Computed values

compound & symmetry & theory & result \\
\hline
LaIrSn2 & Immm & r2SCAN & plasma frequency ωp 2.76 eV; r.m.s. Fermi speed 4.30 ×10⁵ m/s; figure of merit ρ0λ 29.9 ×10⁻¹⁶ Ω m²; plasma frequency along the direction where it is lowest 1.76 eV; largest principal plasma frequency 4.04 eV; resistivity × MFP along the best axis 14.9 ×10⁻¹⁶ Ω m² \\
Ca2CeO4 & Pbam & r²SCAN shifted to the HSE06 gap & long-wavelength refractive index 1.96; electronic contribution to the dielectric constant 3.83; refractive index at 589 nm 2.00; long-wavelength refractive-index anisotropy 0.044; optical birefringence at 589 nm 0.052; Abbe coefficient 29 \\
Ba2GaGeN & P21/m & r²SCAN+rVV10 & minimum Ga–N interatomic distance 1.89 Å; minimum Ga–Ge interatomic distance 2.49 Å; minimum Ba–N interatomic distance 2.68 Å \\
Ag3RuF8 & C222 & r2SCAN & Bader volume averaged over Ag sites 21.0 Å³; Bader volume averaged over Ru sites 10.0 Å³; Bader volume averaged over F sites 15.2 Å³ \\